Calculated properties

When In3GaN3As (#6) (-1.2% uniaxial strain along [100]) is calculated with DFT-r2SCAN, the cell volume per atom is 17.1 A^3/atom. When TiNiAl2 (Pmc21) is calculated with DFT-PBE, the DOS near E_F (about ±0.2 eV) is 0.797 states/eV per atom.